Computed values

Formula & Space group & System & Method & Result \\
\hline
WN & P6$_3$/mmc & on the lattice of NbN & SCAN & density of states within about 0.2 eV of the Fermi level 0.695 states/eV per atom; mean Fermi velocity 4.422 10⁵ m/s \\
rock-salt ScS & - & - & PBEsol & density of states within about 0.2 eV of the Fermi level 0.504 states/eV per atom; mean Fermi velocity 7.556 10⁵ m/s; Drude plasma energy (mean over directions) 6.802 eV; resistivity times mean free path, ρλ (mean over directions) 8.462 10⁻¹⁶ Ω m² \\
perovskite-type YRh$_3$B & - & - & PBE & density of states within about 0.2 eV of the Fermi level 0.736 states/eV per atom \\
AlB2-type TaB$_2$ & P6/mmm & - & PBE & density of states within about 0.2 eV of the Fermi level 0.332 states/eV per atom; mean Fermi velocity 8.748 10⁵ m/s \\
Cu3Sb & Fm-3m & - & LDA & density of states within about 0.2 eV of the Fermi level 0.314 states/eV per atom; mean Fermi velocity 6.642 10⁵ m/s \\
MoWAl$_6$ & P4/mmm & - & PBE & density of states within about 0.2 eV of the Fermi level 0.748 states/eV per atom \\
V3N & P6322 & on the lattice of Ni3N & PBE & density of states within about 0.2 eV of the Fermi level 1.079 states/eV per atom \\
TiWC$_2$ & P-6m2 & - & r2SCAN & density of states within about 0.2 eV of the Fermi level 0.444 states/eV per atom \\
D022 TiAl$_3$ & - & - & LDA & density of states within about 0.2 eV of the Fermi level 0.435 states/eV per atom; mean Fermi velocity 4.586 10⁵ m/s \\
Ti & P6/mmm & -1.5% biaxial strain in the (0001) plane & PBE & density of states within about 0.2 eV of the Fermi level 0.952 states/eV per atom; mean Fermi velocity 2.549 10⁵ m/s \\
RuAl & P-6m2 & on the lattice of RuCu & r2SCAN & density of states within about 0.2 eV of the Fermi level 0.715 states/eV per atom; mean Fermi velocity 5.678 10⁵ m/s; Drude plasma energy (mean over directions) 8.398 eV; Drude plasma energy (in the basal plane) 6.354 eV; Drude plasma energy (along c) 11.44 eV; resistivity times mean free path, ρλ (mean over directions) 5.804 10⁻¹⁶ Ω m² \\
hexagonal close-packed Zn & - & +3.6% uniaxial strain along [11-20] & PBE & density of states within about 0.2 eV of the Fermi level 0.239 states/eV per atom; mean Fermi velocity 12.52 10⁵ m/s \\